compound & case & theory & remark & E_ads (negative for stable adsorption) [eV] \\
\hline
NEt3 adsorbed on TiN(111), with a full layer of O in the places of the next N & molecular adsorption, coverage 1.08 nm⁻² & vdW-DF2 & not checked against measurements; an idealized termination; a bond of the surface opens & -1.65 \\